Computed values

Q: What does r2SCAN+rVV10 give for F/Cu(111) with 27.3 F atoms nm⁻² adsorbed on the originally clean surface (0.66 nm² cell) (remark: a rebuilt layer, which a real surface needn't reach; from a provisional projection)?
A: The mean ICOHP of the intact back bonds to Cu before the modification (surface Cu bonded to 1 F of the added atoms) is -0.84 eV and the mean ICOHP of the intact back bonds to Cu after the modification (surface Cu bonded to 1 F of the added atoms) is -0.76 eV.